## Ge(100)-(2×1):H,OH (one of each per dimer, OH at the same end of every dimer in a row), band of the C-C stretch of CH3 bonded to C (mixed with the N-C stretch of CH3 bonded to N; N-C stretch of CH2 bonded to C and N; the 2nd highest in wavenumber of 3 such; one mode per cell) at the reacting site after the step O-H* + Hf(NEtMe)4 → O-Hf(NEtMe)3* + HNEtMe, simulation cell of 1.3 nm²
DFT (PBEsol) results
remark: not checked against measurements; the product may have lower forms; rough, from few k-points
infrared intensity (per cell, summed over both in-plane directions): 120 km/mol

## otherwise hydrogen-terminated Si(111) surface, band of the bend of SiH bonded to three Si (4 modes per cell) beside the reacting site before the step SiHCl3(g) → SiHCl2* + Cl* (at two neighbouring top atoms (bare Si and bare Si)), simulation cell of 1.2 nm²
rev-vdW-DF2 results
remark: not checked against measurements
infrared intensity (per cell, field normal to the surface): 0.0 km/mol

## hydroxylated (101) face of α-cristobalite SiO₂ with 4.9 OH nm⁻² present as single silanols, band of the Si-O stretch of O bonded to Al and Si (mixed with the Al-O stretch of O bonded to Al and Si; one mode per cell) at the reacting site after the step O-SiMe3* + AlCl3 → O-AlCl2* + SiMe3Cl (earlier: SiMe3(NMe2) binds at O-H and loses NMe2 as HNMe2), simulation cell of 1.6 nm²
r2SCAN+rVV10 results
remark: not checked against measurements; the product may have lower forms
infrared intensity (per cell, field normal to the surface): 220 km/mol

## amorphous Si3N4 with 4.3 NH2 and 4.3 NH per nm², band of the Si-N stretch of NH2 bonded to Si (mixed with the motion of the slab's own bonds; 4 modes per cell) at the reacting site before the step N-H* + HfCl4 → N-HfCl3* + HCl, 1.2 nm² cell
DFT (PBEsol) results
remark: not checked against measurements; one small patch, and a learned potential made the glass
infrared intensity (per cell, field normal to the surface): 36 km/mol

## InGaZnO₄ (amorphous, surface OH: 6.9 nm⁻²), band of the O-H stretch of OH bonded to Ga and In (one mode per cell) at the reacting site before the step O-H* + ZnEt2 → O-ZnEt* + C2H6, simulation cell of 1.2 nm²
DFT (PBEsol) results
remark: not checked against measurements; one small patch, and a learned potential made the glass; rough, from few k-points
infrared intensity (per cell, summed over both in-plane directions): 16 km/mol